First-principles data

bare Cu(111), reaction [C4H10N]* + Hf(NMe2)4 → NMe2* + [C4H10N]Hf(NMe2)3 (Hf(NMe2)4 = tetrakis(dimethylamido)hafnium) at a full inhibitor layer of butylamine (bound by BuNH2 → C4H10N* + ½ H2; 6.1 per nm²), less one molecule per cell,, 1.48 nm² cell; rev-vdW-DF2//r²SCAN+rVV10 (remark: not checked against measurements; a higher saddle may lie on the way; an inhibitor lifts off the surface, over an unknown barrier; includes a rearrangement of the surface; the top may be a constrained point on the way into the layer); transition-state energy relative to the separated reactants 1.23 eV
hydroxylated m-ZrO2(-111), bridging OH coverage 4.5 nm⁻², reaction O-H* + Hf(NMe2)4 → O-Hf(NMe2)3* + HNMe2 (Hf(NMe2)4 = tetrakis(dimethylamido)hafnium) at a full inhibitor layer of trimethoxy(propyl)silane (bound by Si(nPr)(OMe)3 + H* → SiC5H13O2* + CH4O; 2.3 per nm²), 1.33 nm² cell; HSE06-D3(BJ)//r²SCAN+rVV10 (remark: not checked against measurements; from a constrained structure, not a true saddle); transition-state energy relative to the separated reactants 3.12 eV; activation energy from the adsorbed state 3.88 eV; inhibitor-induced shift in transition-state energy (inhibited minus uninhibited surface, each at its best site) 5.83 eV
amorphous Si3N4 film surface with NH2 and NH site densities of 4.3 and 4.3 nm⁻², respectively, reaction [C5HF6O2]* + Ru(tmm)(CO)3 → [C5HF6O2]Ru(tmm)(CO)2* + CO (Ru(tmm)(CO)3 = tricarbonyl(trimethylenemethane)ruthenium) at a full inhibitor layer of hexafluoroacetylacetone (enol) (bound by Hhfac + NH2* → C5HO2F6* + NH3; 1.7 per nm²), 1.16 nm² cell; r²SCAN+rVV10 (remark: not checked against measurements; its edge-sharing tetrahedra may be unusually reactive; one patch of a glass that a learned potential made; the slab has a lower form); transition-state energy relative to the separated reactants 1.56 eV; activation energy from the adsorbed state 2.12 eV; reaction energy to the adsorbed products, relative to the separated reactants 1.26 eV; reaction energy to the fully separated products, referenced to the separated reactants 1.26 eV
amorphous SiO2 with 4.1 OH per nm², reaction Mo(CO)6 → Mo(CO)5* + CO at a full inhibitor layer of 1,2,4-triazole (bound by triazole + OH* → C2H2N3* + H2O; 3.4 per nm²), 1.45 nm² cell; ωB97M-V//r²SCAN+rVV10 (remark: not checked against measurements; one patch of a glass that a learned potential made; the slab has a lower form); transition-state energy relative to the separated reactants 0.99 eV; activation energy from the adsorbed state 1.64 eV; inhibitor-induced shift in transition-state energy (inhibited minus uninhibited surface, each at its best site) 0.78 eV; reaction energy to the adsorbed products, relative to the separated reactants 0.78 eV; reaction energy to the fully separated products, referenced to the separated reactants 0.95 eV
bare Ru(0001), reaction Ru(tmm)(CO)3 → Ru(tmm)(CO)3* (between the inhibitors; Ru(tmm)(CO)3 = tricarbonyl(trimethylenemethane)ruthenium) at a full inhibitor layer of (dimethylamino)trimethylsilane (bound by SiMe3(NMe2) → SiC5H14N* + ½ H2; 1.9 per nm²), 1.57 nm² cell; rev-vdW-DF2//r²SCAN+rVV10 (remark: not checked against measurements; the inhibitors move aside, over an unknown barrier; the top may be a constrained point on the way into the layer); transition-state energy relative to the separated reactants 1.13 eV; activation energy from the adsorbed state 1.08 eV
amorphous HfO2 with 6.7 OH/nm², reaction O-H* + Hf(MeCp)2Me2 → O-Hf(MeCp)Me2* + MeCpH (Hf(MeCp)2Me2 = dimethylbis(methylcyclopentadienyl)hafnium) at a full inhibitor layer of (dimethylamino)trimethylsilane (bound by SiMe3(NMe2) + H* → SiC3H9* + C2H7N; 2.5 per nm²), 1.19 nm² cell; HSE06-D3(BJ)//r²SCAN+rVV10 (remark: not checked against measurements; from a constrained structure, not a true saddle; one patch of a glass that a learned potential made); transition-state energy relative to the separated reactants 2.98 eV; activation energy from the adsorbed state 3.87 eV; inhibitor-induced shift in transition-state energy (inhibited minus uninhibited surface, each at its best site) 3.14 eV
amorphous Al2O3 with 7.2 OH/nm², reaction [C6H4N3]* + MoO2Cl2 → Cl* + [C6H4N3]MoO2Cl at a full inhibitor layer of benzotriazole (bound by benzotriazole + OH* → C6H4N3* + H2O; 3.6 per nm²), less one molecule per cell,, 1.11 nm² cell; ωB97M-V//r²SCAN+rVV10 (remark: not checked against measurements; from a constrained structure, not a true saddle; one patch of a glass that a learned potential made; the slab has a lower form); transition-state energy relative to the separated reactants 0.49 eV; activation energy from the adsorbed state 1.82 eV
clean tungsten (110) surface, reaction [C5H7O2]* + Mo(NtBu)2(NMe2)2 → NMe2* + [C5H7O2]Mo(NtBu)2(NMe2)* (Mo(NtBu)2(NMe2)2 = bis(tert-butylimido)bis(dimethylamido)molybdenum) at a full inhibitor layer of acetylacetone (enol) (bound by Hacac → C5H7O2* + ½ H2; 2.7 per nm²), 1.48 nm² cell; rev-vdW-DF2//r²SCAN+rVV10 (remark: not checked against measurements; a higher saddle may lie on the way); transition-state energy relative to the separated reactants 3.27 eV; activation energy from the adsorbed state 4.00 eV
bare TiN(100) slab, reaction [C2H6N]* + Ru(dmbd)(CO)3 → [C2H6N]Ru(dmbd)(CO)2* + CO (Ru(dmbd)(CO)3 = tricarbonyl(2,3-dimethylbutadiene)ruthenium) at a full inhibitor layer of bis(dimethylamino)dimethylsilane (bound by SiMe2(NMe2)2 → SiC4H12N* + C2H6N*; 1.1 per nm²), less one molecule per cell,, 1.78 nm² cell; rev-vdW-DF2//r²SCAN+rVV10 (remark: not checked against measurements; a lower path may exist; from a constrained structure, not a true saddle); transition-state energy relative to the separated reactants 1.68 eV; activation energy from the adsorbed state 2.86 eV
a-MgAl2O4, reaction Al-O + H2O → Al-OH + H-O of one molecule with one Al-O bond, mean over 2 typical bonds; r²SCAN+rVV10 (remark: barely checked against measurements; a learned potential made the glass; probably about 0.2 eV too low, to judge by coupled cluster on molecules; the search is unsure in glasses with a metal; many such bonds gave no path; the molecule may have easier ways to react; at some sites the attacked bond doesn't fully break; at some sites a higher saddle may lie on the way); transition-state energy relative to the gas-phase molecule and pristine glass 1.70 eV
a-SiCN:H with 39 at.% H (modeled as Si36N22C28H54), reaction Si-H + NH3 → Si-NH2 + H2 of one molecule with one Si-H bond, at one 1.49 Å bond picked as typical, with the attacked Si bonded to 1 H and 3 C, and the leaving H to 1 Si; r²SCAN on r²SCAN+rVV10 geometries (remark: barely checked against measurements; the glass is a bond-switching model; probably about 0.2 eV too low, to judge by coupled cluster on molecules); transition-state energy relative to the gas-phase molecule and pristine glass 1.91 eV; activation energy E_a from the lowest-energy pre-reaction state at the bond 1.76 eV
amorphous MoO3 with 4.1 OH per nm² (a model of molybdenum's native oxide), reaction [C4H9O3P]H* + MoO2Cl2 → [C4H9O3P]MoO2Cl* + HCl at a full inhibitor layer of butylphosphonic acid (bound by BuPO3H2 + OH* → PC4H10O3* + H2O; 3.4 per nm²), 1.46 nm² cell; rev-vdW-DF2//r²SCAN+rVV10 (remark: not checked against measurements; from a constrained structure, not a true saddle; one patch of a glass that a learned potential made); transition-state energy relative to the separated reactants -0.04 eV; activation energy from the adsorbed state 0.50 eV